Simulation summary

FeAg3F7 (Cmmm); DFT-PBEsol; formation energy: -1.38 eV/atom
rhombohedral Pd2Se3 (R-3m, No. 166); r2SCAN+rVV10; formation energy: -0.30 eV/atom
tetragonal Ba3SrMg4 (P4/mmm, No. 123); r2SCAN+D4 (remark: doubtful: it includes the strain energy of another functional's geometry); formation energy: -0.05 eV/atom
trigonal Sr3MnBi2O9 (P-3m1, No. 164); hybrid DFT (HSE06); formation energy: -1.84 eV/atom
tetragonal WCo4Al5 (P4/mmm, No. 123); hybrid DFT (HSE06) (remark: doubtful: the cells may be in different spin or electronic states, so their differences needn't come from the stated change); formation energy: -0.38 eV/atom
hexagonal ScCo3B2 (P6/mmm, No. 191); PET-OMat-S (machine-learned potential); formation energy: -0.54 eV/atom
monoclinic Ba2SrMgS4 (P2/m, No. 10); hybrid DFT (HSE06); formation energy: -1.99 eV/atom
trigonal Co9InSn2 (P-3m1, No. 164); hybrid DFT (HSE06) (remark: doubtful); formation energy: -0.11 eV/atom
HfH2S2 (C2/m); r2SCAN+D3(BJ); formation energy: -1.12 eV/atom
BaSrZr2O6 (R3m); DFT-PBEsol; formation energy: -3.35 eV/atom
Pd6PbSb (Cm); DFT-PBEsol; formation energy: -0.35 eV/atom
Ti4AlN4 (I4/m); PET-OMat-S (machine-learned potential); formation energy: -1.46 eV/atom
orthorhombic ScTi2As (Cmcm, No. 63); WC (remark: doubtful: it includes the strain energy of another functional's geometry); formation energy: -0.68 eV/atom
hexagonal Pb3S2Se (P63/mmc, No. 194); DFT-PBEsol; formation energy: -0.45 eV/atom
tetragonal RhAu8 (I4/mmm, No. 139); DFT (LDA) (remark: doubtful: it includes the strain energy of another functional's geometry); formation energy: 0.08 eV/atom
tetragonal Cs2Ca2PAs (P4mm, No. 99); hybrid DFT (HSE06) (remark: doubtful: it includes the strain energy of another functional's geometry); formation energy: -0.91 eV/atom
trigonal MoSnO2 (P3m1, No. 156); rev-vdW-DF2; formation energy: -1.31 eV/atom
monoclinic RuCo2NiGe4 (Pm, No. 6); DFT-PBEsol; formation energy: -0.30 eV/atom
tetragonal Sr2TiPtO6 (I4/m, No. 87); SevenNet-l3i5+D3(BJ) (machine-learned potential); formation energy: -2.40 eV/atom
cubic Ni2GeSe4 (Fd-3m, No. 227); DFT (r2SCAN); formation energy: -0.25 eV/atom
MoPt7 (P-6m2); hybrid DFT (HSE06); formation energy: -0.10 eV/atom
Sc2YAlN4 (Cm); PET-OMat-S (machine-learned potential); formation energy: -1.60 eV/atom
tetragonal Ba3Co2O6 (I4/mmm, No. 139); PBE+U; formation energy: -2.27 eV/atom
Sc2Cu2GeSiSb2 (P-4m2); hybrid DFT (HSE06); formation energy: -0.47 eV/atom
monoclinic C2N4O4S3 (C2/c, No. 15); DFT (r2SCAN) (remark: doubtful: it includes the strain energy of another functional's geometry); formation energy: 0.20 eV/atom
trigonal MnGa2S4 (manganese gallium sulfide) (P-3m1, No. 164); r2SCAN+rVV10 (remark: not the ground state); formation energy: -0.97 eV/atom
monoclinic Ag3Rh3Cu6Al4 (Cm, No. 8); hybrid DFT (HSE06) (remark: doubtful: it includes the strain energy of another functional's geometry); formation energy: -0.34 eV/atom
cubic CsNa2Sb (Fm-3m, No. 225); OFR2; formation energy: -0.45 eV/atom
tetragonal In2CS (I-42d, No. 122); SevenNet-l3i5 (machine-learned potential); formation energy: 0.07 eV/atom
monoclinic Cu2MgSiSSe3 (Cm, No. 8); DFT-PBEsol; formation energy: -0.57 eV/atom
cubic CaGeS2 (Fd-3m, No. 227); DFT-PBEsol; formation energy: -1.19 eV/atom
YCu2As2Te2O4 (I4/mmm); rev-vdW-DF2; formation energy: -1.31 eV/atom